DFT results

When orthorhombic Ga3Al3N5P (space group Pmm2) (-1% axial strain in the [010] direction) is calculated with DFT (r2SCAN) (remark: doubtful: the average over energy may be far from the value at the Fermi level itself, and can even change the other way), the density of states within about 0.4 eV of the Fermi level is 0.032 states/eV per atom.
When tetragonal Zr4V5 (space group I4/mmm) (non-spin-polarized) is calculated with hybrid DFT (HSE06), the density of states within about 0.4 eV of the Fermi level is 1.100 states/eV per atom.
We ran hybrid DFT (HSE06) on orthorhombic Hf2NbNi4Ge4 (space group Immm) and found that its density of states within about 0.4 eV of the Fermi level is 0.339 states/eV per atom.
We ran hybrid DFT (HSE06) on Li2Sn3SiTe6 (space group C2/m) and found that its density of states within about 0.4 eV of the Fermi level is 0.306 states/eV per atom.
When tetragonal HfZrZn12In2 (space group I4/mmm) (fixed HfZrPd12In2 cell) is calculated with DFT-PBEsol, the density of states within about 0.4 eV of the Fermi level is 0.434 states/eV per atom.
When Hf2Zr2Se7Te (space group Cm) (+2% uniaxial strain along [001]) is calculated with optB88-vdW, the density of states within about 0.4 eV of the Fermi level is 0.170 states/eV per atom.
We ran r2SCAN+SOC on monoclinic La4Zn4Al3In (space group Pm) and found that its density of states within about 0.4 eV of the Fermi level is 0.525 states/eV per atom.
We ran optB86b-vdW on cubic SiTe2 (silicon ditelluride) (space group Pa-3) (-1.6% axial strain in the [111] direction) and found that its density of states within about 0.4 eV of the Fermi level is 0.589 states/eV per atom.
We ran DFT-PBEsol on orthorhombic Ge2Si11C (space group Imm2) (pressurized to 6 GPa) and found that its density of states within about 0.4 eV of the Fermi level is 0.084 states/eV per atom.
We ran DFT (r2SCAN) on tetragonal Ti4CoCu8Al3 (space group P4/mmm) ((001)-plane biaxial strain: +1.6%, cell clamped out of plane) and found that its density of states within about 0.4 eV of the Fermi level is 0.558 states/eV per atom, its spin polarisation near the Fermi level is 5.84 % and its largest spin moment on one atom is 1.843 μB.
When Ba2Ir3Pt (space group C2/c) is calculated with DFT-PBEsol, the density of states within about 0.4 eV of the Fermi level is 0.914 states/eV per atom.
We ran r2SCAN+rVV10 on MnCo2Al (space group Fm-3m) (remark: doubtful: the average over energy may be far from the value at the Fermi level itself, and can even change the other way) and found that its density of states within about 0.4 eV of the Fermi level is 0.768 states/eV per atom.